Calculated properties

HSE06 gives the (110) surface of Fr2TlAlF6 (Fm-3m) (6.4 Å film) a calculated band gap of 6.07 eV.

PBEsol+DMFT predicts that the (100) surface of Ir3Co (I4/mmm) (5.6 Å film) has a calculated band gap of 0.00 eV.

optB88-vdW gives Mn2CoAl (F-43m) (remark: doubtful: the moment doesn't fit the electron count, so bands are partly filled on this k-mesh) a maximum local spin moment of 3.020 Bohr magnetons.

r2SCAN gives neutral v<sub>H</sub> in Ba<sub>2</sub>NH (R3m) (28-atom host supercell) a mean outward NN displacement Δr around the defect of 0.028 angstrom and a maximum host-atom displacement of 0.039 angstrom.

HSE12s predicts that NiZn<sub>2</sub>Al<sub>6</sub>(10-10) (P-62m) (17.9-Å-thick slab) has a calculated band gap of 0.00 eV.

PBEsol predicts that AgInSe<sub>2</sub>(11-20) (R-3m) (3.9-Å-thick slab) has a conduction band minimum below the vacuum level of 3.58 eV.

r2SCAN predicts that neutral v<sub>Ni</sub> (site 2 of 2) in Ni<sub>3</sub>GeSe<sub>4</sub> (I-42m) (32-atom host supercell) has a mean outward NN displacement Δr around the defect of -0.047 angstrom and a maximum host-atom displacement of 0.055 angstrom.

PBEsol predicts that neutral v<sub>Ru</sub> in La<sub>2</sub>Ru<sub>2</sub>GeSi (P4mm) (24-atom host supercell) has a density of states within about 0.4 eV of the Fermi energy of 0.737 states/eV per atom.

HSE06 predicts that PdAu<sub>3</sub>Cu<sub>2</sub>In<sub>3</sub>(10-10) (P-62m) (13.2-Å-thick slab) has a work function Φ of 4.74 eV.

AM05 predicts that Al<sub>Pt</sub> in LaPtAs (P6<sub>3</sub>/mmc) (sublattice concentration 1/8) (remark: doubtful: it includes the strain energy of another functional's geometry) has a substitution energy of 1.87 eV.

HLE16 gives RaB<sub>2</sub>SnO<sub>6</sub> (R-3) a calculated largest spacing between adjacent energy levels near the Fermi level of 4.274 eV and a calculated energy separation between the highest filled and lowest empty states of 4.274 eV.

PBEsol predicts that I<sub>Te</sub> in Pt<sub>2</sub>Te (P6<sub>3</sub>/mmc) (sublattice concentration 1/8) has a substitution energy of 1.03 eV.

HSE06 gives the (010) surface of Tl5BiSe4 (C2/m) (6.4 Å film) an IP of 4.33 eV.

MS-B86bl predicts that LaPd<sub>2</sub>SbP(100) (P4/nmm) (4.5-Å-thick slab) has a work function Φ of 4.17 eV.

PBEsol predicts that the (11-20) surface of PtB (P-3m1) (7.7 Å film) has a density of states within about 0.2 eV of the Fermi energy of 0.267 states/eV per atom.

HSE06 gives MgHfO<sub>3</sub>(10-11) (R-3) (17.5-Å-thick slab) a specific surface energy of 1.54 J m⁻².